Computed values

## Sr3P4 (Fdd2), (010) surface, 4.3 Å film
r2SCAN meta-GGA results
electron affinity (EA): 1.7 eV

## 4H-SiC (P63mc), (10-10) surface plane, film thickness: 10.7 Å, termination: H
MS2 results
electron affinity (EA): 2.4 eV